First-principles data

fully strained (unrelaxed in-plane) epitaxial Os layer on Pt(100) | r2SCAN+rVV10 (remark: this method missed its lab check on wetting) | energy per atom to add monolayer 1 from the unstrained bulk metal (negative if it wets): 1.30 eV | change in surface energy from the first monolayer, against the bulk metal: 2.71 J/m² | binding energy per atom of the first monolayer against free atoms (positive if bound): 7.26 eV | energy per atom to bury the first monolayer under the substrate's top layer: -1.15 eV